formula	space group	case	theory	result	lab value
lead cadmium titanium oxide (PbCdTi2O6)	R-3, no. 148	-	r2SCAN meta-GGA	theoretical density 6.01 g/cm³; atomization energy per atom 5.56 eV/atom	-
BeAl2SiAs4	I-42m	-	HSE06 hybrid DFT	calculated lowest direct bandgap 1.79 eV	-
fluorite-type Al2Pt	-	-	r2SCAN meta-GGA	compression modulus 143 GPa	-
iron oxide (Fe3O4)	Imma, no. 74	-	r2SCAN+U	theoretical density 5.11 g/cm³	Fe3O4 (inverse spinel, Fd-3m): density 5.2 g/cm³
thallium silver telluride (TlAg3Te2)	Pmn21, no. 31	-	DFT (PBE)	atomic volume 29.3 Å3/atom	-
Re	Pm-3n, no. 223	nonmagnetic calculation	DFT (PBE)	rigidity modulus 85 GPa; E 236 GPa	Re (P63/mmc): shear modulus 179 GPa (polycrystal, 293 K); Re (hcp, P63/mmc): Young's modulus 460 GPa (293 K)
zirconium ruthenium arsenide (Zr4Ru7As6)	Im-3m, no. 229	-	DFT (PBE)	theoretical density 9.25 g/cm³; E_hull (compound itself excluded from the hull) -10 meV/atom; atomization energy per atom 5.97 eV/atom; electronic DOS g(E_F) 0.52 per eV per atom	-
Dy3PbC	Pm-3m	-	r2SCAN+rVV10	Fermi-level DOS projected onto Dy d orbitals 0.61 per eV per Dy atom	-
potassium sodium copper arsenide (KNaCuAs)	Pmma, no. 51	-	DFT (PBEsol)	magnetization M 0.00 μ_B/atom	-
Li2GeO3	Cmc21	-	r2SCAN0	E_f -2.15 eV/atom	-
Mn2NiAl2	I4/mmm	-	r2SCAN meta-GGA	calculated bandgap energy 0.00 eV	-
ordered Sr0.5Ca0.5SiN2	P21, no. 4	-	HSE06 hybrid DFT	calculated bandgap energy 4.89 eV	-